Calculated properties

| crystal | space group | case | method | remark | result |
|---|---|---|---|---|---|
| [Ti(HPO$_4$)$_2$(OH)$_2$(H$_2$O)]²⁻ dissolved in water | - | distorted octahedral, singlet, ligand bound by 3 phosphoryl O, protonated at phosphoryl O ×2; ligand, in any protonation state: phosphate | B3LYP-D4/C-PCM with no outer waters | - | shortest bond length from Ti to the ligand's phosphoryl O 1.902 Å; longest bond length from Ti to the ligand's phosphoryl O 2.086 Å; bond length from Ti to hydroxide 1.829 Å; bond length from Ti to water 2.348 Å |
| SiH(NMe2)3 adsorbed on bare In0.5Ga0.5As(110) | - | coverage 0.69 per nm², intact | r2SCAN+rVV10 | the alloy is an ordered stand-in | deformation energy of the surface 0.19 eV; deformation energy of the adsorbate 0.24 eV; interaction energy of the deformed adsorbate and surface -1.50 eV; nonlocal dispersion term of the adsorption energy -0.54 eV |
| gallium nitride | - | Mg-vacancy pair (Mg$_\text{Ga}$–V$_\text{Ga}$), spin magnetic moments of 0 and 1 μB in charge states 0 and -1, respectively, metastable in charge state -1 | HSE06 + one-dimensional multiphonon theory | a lower electronic state was found; such values missed their lab check badly, and real capture can be far faster | direct multiphonon capture cross-section at 300 K (electron capture at charge 0) 4.3e-16 cm²; direct multiphonon capture cross-section at 150 K (electron capture at charge 0) 4.8e-16 cm²; direct multiphonon capture cross-section at 450 K (electron capture at charge 0) 4.2e-16 cm²; direct multiphonon capture coefficient at 300 K (electron capture at charge 0) 1.1e-08 cm³/s; activation energy of the capture cross-section near 300 K (electron capture at charge 0) 0.00 eV |
| rutile tin dioxide | No. 136 | Fe replacing Sn (Fe$_\text{Sn}$), total spin moment of 4 μB in the 0 charge state and 5 μB in the -1 charge state | r²SCAN | - | mass-weighted displacement ΔQ between the charge states (0/-1) 1.57 amu^½ Å; largest displacement of an atom between the charge states (0/-1) 0.16 Å |